formula	symmetry	functional	shear modulus μ [GPa]	modulus of elasticity in tension [GPa]
Mg3Zr3N	Fd-3m	r2SCAN	55	139